Calculations on a free-standing Hf0.5Zr0.5O2 slab (parent phase: monoclinic P21/c, orientation: (-111), cation layers: 6) (Hf and Zr in alternate planes, bare, doped with 1 La for Hf and 1 F for O per 44 Å² cell, dopants in the middle layers) with r2SCAN+rVV10 (remark: not checked against measurements) yield a mean doping-induced bond-vector change in cation layer 1 from the surface, averaged over both faces of 0.01 Å, a mean doping-induced bond-vector change in cation layer 2 from the surface, averaged over both faces of 0.06 Å and a mean doping-induced bond-vector change in cation layer 3 from the surface, averaged over both faces of 0.17 Å.
Calculations on an I_i center in nickel (space group Fm-3m) (ferromagnetic, a further low-energy configuration, I takes over an Ni site and displaces the original Ni atom, I surrounded by 13 Ni, host Ni pushed off the lattice sites, 0.00 Å from the nearest ideal Ni position) with RPBE (remark: rough, from a coarse k-mesh) yield a V_rel of 32.6 Å³.
With r2SCAN+rVV10, we obtain for the reaction HF(g) → F(surface) + 1/2 H2(g) on silicon (111) surface, initially bare with a (2×2) adatom and rest-atom structure, with 15.6 × 10¹⁴ F atoms/cm² adsorbed (1.53 nm² supercell) (remark: this method missed its lab check on metals; a rebuilt layer, which a real surface needn't reach) a mean ΔE_rxn from zero up to this coverage of -1.65 eV.
With PBEsol, we obtain for isolated Ta(ads) at step B (triangular microfacet) of Rh(111) (remark: the adatom is metastable, as it's lower once it enters or rearranges the surface) an energy change for attachment to the step from the lower terrace, relative to the terrace site of -1.010 eV.
With LDA on PBEsol geometries, we obtain for randomly distributed Cl_Mo substitutional defects in molybdenum (space group Im-3m) (6.0 defects per 100 lattice sites) a N(E_F) of 0.63 states/(eV atom).
Calculations on the gas-phase protolysis Al(N(CH3)2)3 + N2H4 → Al(N(CH3)2)2(NH2NH) + HN(CH3)2 with ωB97X-D3(BJ) yield a singlet TS entropy relative to isolated reactants (T = 298 K, p = 1 bar) of -160.4 J/(mol K) and a ZPE correction to the singlet barrier height measured from the isolated reactants of -5.7 kJ/mol.
Calculations on a Cl atom (in ClF; bonded to F, and to O of the surface) of reacted ClF3 (split into ClF (on O) and 2 × F (on Hf)) on bare monoclinic HfO2(001) (coverage 0.95 per nm²) with r2SCAN ΔSCF on r2SCAN+rVV10 geometries (remark: its lab check passed, but had no case like this; the surface is metastable, as it has a lower form; other products may be lower; less sure, as electrons probably drifted into a level that the hole pulls down) yield a Cl 2p3/2 core-level binding energy (CLBE, from the surface's pre-adsorption vacuum level, aligned to one measured peak) of 209.35 eV.
With DD-PBE0 on HSE06 geometries, we obtain for Ir on Si's site in α-quartz SiO2 (space group P3221) (charge -2, spin 1/2, about C1 symmetry, nucleus: O with 1 Si at 1.58 Å and 1 Ir at 1.98 Å, 1.98 Å from the atom with the most spin) an isotropic hyperfine parameter a for ¹⁷O of -8.16 MHz, an anisotropic ¹⁷O hyperfine coupling constant b (A∥ = a + 2b) of -14.2 MHz, an e²qQ/h for ¹⁷O of -4.17 MHz and a Voronoi atomic spin population ρ of 0.077 electrons.
Calculations on a Sn atom (bonded to 3 Cl, and to 2 O of the surface) of intact adsorbed SnCl4 on clean (0001)-oriented α-Al2O3 surface (adsorbed at an areal density of 0.73/nm²) with r2SCAN ΔSCF on r2SCAN+rVV10 geometries (remark: not checked against measurements; partly dissociated, with a bond stretched by over 18%; at best metastable, as a reacted form is lower; less sure, as electrons probably drifted into a level that the hole pulls down) yield a XPS chemical shift of Sn 3d5/2 vs. Sn bonded to 4 Cl in SnCl4(g) of -2.27 eV and a final-state contribution to the Sn 3d5/2 core-level shift relative to Sn bonded to 4 Cl in gas-phase SnCl4 of -1.22 eV.
Calculations on an In atom (with a share of the trapped electrons; neighbours O at 2.11, 2.13 and 2.18 Å; nearest metal In at 2.88 Å; 3.01 Å from the defect) at interstitial H (charge -1; as a hydroxyl; nearest metals Ga at 2.6 Å, In at 2.7 Å, In at 2.8 Å, In at 3.0 Å and In at 3.4 Å) in amorphous In-Ga-Zn oxide (In:Ga:Zn = 3:2:1) with HSE06 on r2SCAN geometries (remark: such values missed their lab check, which had only other elements; a learned potential made the glass; it may ionize in a larger cell; metals trap two of the electrons, and in HSE06 such forms are almost never as stable as charge +1) yield a ¹¹⁵In quadrupole coupling C_Q (eQV_zz/h) of 174 MHz and a quadrupolar asymmetry parameter η_Q of 0.17.
Calculations on a Ta_Al center in ordered AlSb0.125As0.875 (space group F-43m) (ordered alloy, 16e site, 4 As neighbours at a mean 2.48 Å) with r2SCAN with HSE06 band edges yield a zero-phonon line for electron capture in charge state +1 of 0.89 eV, a lattice relaxation energy for electron capture by the +1 charge state of 0.12 eV, an average phonon energy for electron capture in charge state +1 of 38 meV, a lower bound on the Huang–Rhys factor S for electron capture in charge state +1 of 3.2, a classical barrier for electron capture by multiphonon emission at a center of charge +1 of 1.19 eV and a PL band width W(300 K) for electron capture by the +1 state of 0.20 eV.
With ωB97M(2) with measured sublimation enthalpies, we obtain for the reaction Ir(EtCp)(chd)(g) + 3/4 O2(g) → Ir(s) + cyclo[C(CHCH3)CHCHCHCH](g) + C6H6(g) + 3/2 H2O(g) (chd: 1,3-cyclohexadiene) (remark: the same calculation in ωB97M-V missed its lab check) a ΔH(298 K) of reaction of -2.09 eV.